Sn₃S₅Se [P3m1, no. 156], -0.75% biaxial strain in the (0001) plane by PBE0@PBE -> computed band gap 2.09 eV
SbNbC2, sheet, +2.4% uniaxial strain in its plane, at right angles to a shortest lattice vector, other dimensions held by DFT (PBE) -> electron band mass 0.28 m₀
ordered Ga₀.₅Al₀.₅P [P4̄m2, no. 115], at 3 GPa by DFT (r2SCAN) -> volume per atom 19.8 Å^3/atom
barium titanium tin oxide Ba₂TiSnO₆ [Amm2, no. 38], +2.4% uniaxial strain along [001] by DFT (PBEsol) -> volume per atom 13.8 Å^3/atom